DFT results

Crystal, System, Functional, Remark, Result
hydrogen interstitial near the interface between orthorhombic Hf₀.₅Zr₀.₅O₂(100) and amorphous SiO₂, "depth of 0.9 Å in amorphous SiO₂ from interface 1, 1 O neighbor(s) in charge state +1, 1 Si neighbor(s) in charge state -1", hybrid DFT (HSE06), one site in one model, "total spin magnetisation in charge state +1 0.00 Bohr magnetons; d_min of the H atom (bond to O, q = +1) 0.965 Å; IAO charge of the H atom, charge state +1 0.42 e"
C on Si's site near the interface of nitrided SiO2 on the polar faces of 4H-SiC, "5.8 Å into the 4H-SiC from interface 1, the Si face, (0001), of 4H-SiC against nitrided SiO2, at a site bonded to 4 C", hybrid DFT (HSE06), one site in one model, "total spin magnetisation in charge state -1 1 Bohr magnetons; d_min of the C atom (bond to C, q = -1) 1.53 Å; IAO charge of the C atom, charge state -1 0.00 e; maximum Hirshfeld spin moment on a single atom (C), charge state -1 0.44 Bohr magnetons"
Ga vacancy (V_Ga) in an unsupported GaTe monolayer, -, hybrid DFT (HSE06), "such sites, shapes and spins missed their lab check", "spin magnetic moment per supercell, charge state +1 0.0 Bohr magnetons; spin magnetic moment per supercell, charge state 0 1 Bohr magnetons; spin magnetic moment per supercell, charge state -1 0.0 Bohr magnetons; spin magnetic moment per supercell, charge state -2 1 Bohr magnetons"
an O vacancy with 2 N in place of 2 O beside it near the interface of amorphous Al2O3 on bixbyite In2O3(001), 0.0 Å into the bixbyite In2O3 from interface 1, hybrid DFT (HSE06), one site in one model, total spin magnetisation in charge state +2 0.00 Bohr magnetons